Calculated properties

When PtSbS (P213) is calculated with r²SCAN, from the optical spectrum, the plasma frequency ωp of the free electrons is 2.65 eV.

We ran r²SCAN, from the optical spectrum on TlBa2TeO6 (Fm-3m) and found that its plasma frequency ωp of the free electrons is 3.13 eV.

When HfTaCN (P4/mmm) is calculated with r²SCAN, from the optical spectrum, the plasma frequency ωp of the free electrons is 8.08 eV.

When SrMg3Tl intermetallic (I4mm) is calculated with r²SCAN, from the optical spectrum, the plasma frequency ωp of the free electrons is 5.43 eV.

We ran r²SCAN, from the optical spectrum on AcAu2 intermetallic (P6/mmm) and found that its plasma frequency ωp of the free electrons is 5.31 eV.

When Cu3Au-type Pt3Pb (wavelength: 633, thickness: 10) is calculated with r²SCAN, from the optical spectrum, the plasma frequency ωp of the free electrons is 2.15 eV.

When barium cobalt phosphide (BaCo2P2) (I4/mmm) is calculated with r²SCAN+rVV10, from the optical spectrum, the plasma frequency ωp of the free electrons is 4.31 eV.

We ran r²SCAN+rVV10, from the optical spectrum on sodium lithium fluoride (Na3LiF2) (R-3m) and found that its plasma frequency ωp of the free electrons is 4.08 eV.